Q: What does HSE06 on r2SCAN geometries give for an added Pd atom in a-SiCN:H (H content 39 at.%) (Fermi level at the middle of the band gap) (remark: not checked against measurements; the glass is a bond-switching model)?
A: The minimum-energy charge state q is 0.00 e.

Q: What does HSE06 on r2SCAN geometries give for interstitial O at the Si core of the basal 90° Shockley partial in SiC (space group P63mc) (4H polytype, Burgers vector 1/3⟨1-100⟩, line along ⟨11-20⟩, glide plane (0001), core structure: glide set, with the single-period reconstruction, one defect per 12.3 Å of line) (remark: not checked against measurements)?
A: The equilibrium charge state q at the dislocation core for EF = E_VBM + Eg/2 is 0.00 e, the lowest-formation-energy charge state in the bulk crystal, EF at midgap is 0.00 e, the Fermi level above the bulk VBM at which the defect at the core changes between charge states +2 and 0 is 0.90 eV and the charge transition level ε(0/-2) in the bulk, relative to the VBM is 2.50 eV.

Q: What does PBEsol on r2SCAN geometries give for amorphous Si4O5N2 with one added Ge atom (Fermi level at the middle of the band gap) (remark: not checked against measurements; a learned potential made the glass; no lower charge was tried)?
A: The minimum-energy charge state q is 0.00 e.

Q: What does DD-PBE0 on r2SCAN geometries give for amorphous HfO2 with one added In atom (Fermi level at the middle of the band gap) (remark: not checked against measurements; a learned potential made the glass)?
A: The minimum-energy charge state q is 3 e.

Task: estimate the PBEsol on r2SCAN geometries result for amorphous Ge2As3Se5 with one added Ru atom (Fermi level at the middle of the band gap) (remark: not checked against measurements; a learned potential made the glass; the guest binds to a flaw of the glass in some cells).
Answer: minimum-energy charge state q 0.00 e

Task: estimate the HSE06 on r2SCAN geometries result for Rh on Si's site at the perfect screw dislocation in Si (space group Fd-3m) (Burgers vector 1/2⟨110⟩, line along ⟨110⟩, core structure: glide set, reconstructed with a double period, one defect per 15.4 Å of line) (remark: not checked against measurements).
Answer: equilibrium charge state q at the dislocation core for EF = E_VBM + Eg/2 -1 e, lowest-formation-energy charge state in the bulk crystal, EF at midgap 1 e, charge transition level ε(+1/0) in the bulk, relative to the VBM 0.59 eV and charge transition level ε(0/-1) in the bulk, relative to the VBM 0.88 eV

Q: What does PBEsol on r2SCAN geometries give for amorphous HfO2 with one added Fe atom (Fermi level at the middle of the band gap) (remark: not checked against measurements; a learned potential made the glass; this method may prefer other sites)?
A: The minimum-energy charge state q is 2 e.

Task: estimate the r2SCAN+rVV10 on r2SCAN geometries result for a-C:H (36% H) containing one added Sn atom (Fermi level at the middle of the band gap) (remark: not checked against measurements; the glass is a bond-switching model; no lower charge was tried).
Answer: minimum-energy charge state q 0.00 e

Task: estimate the DD-PBE0 on r2SCAN geometries result for amorphous La2Si2O7 with one added Mg atom (Fermi level at the middle of the band gap) (remark: not checked against measurements; a learned potential made the glass).
Answer: minimum-energy charge state q 2 e

Q: What does HSE06 on r2SCAN geometries give for amorphous CaMgSi2O6 with one added In atom (Fermi level at the middle of the band gap) (remark: not checked against measurements; a learned potential made the glass)?
A: The minimum-energy charge state q is 1 e.

Task: estimate the r²SCAN result for rhodium interstitial in amorphous hydrogenated silicon, 10 at.% hydrogen (Fermi level at the middle of the band gap) (remark: not checked against measurements; a learned potential made the glass; no lower charge was tried).
Answer: minimum-energy charge state q -1 e

Q: What does HSE06 on r2SCAN geometries give for Li interstitial at the Ga core of the perfect 60° dislocation in GaP (space group F-43m) (Burgers vector 1/2⟨110⟩, line along ⟨110⟩, glide plane (111), core structure: glide set, with a 5/7 ring and a single period, one defect per 15.4 Å of line) (remark: not checked against measurements)?
A: The equilibrium charge state q at the dislocation core for EF = E_VBM + Eg/2 is -1 e and the lowest-formation-energy charge state in the bulk crystal, EF at midgap is 1 e.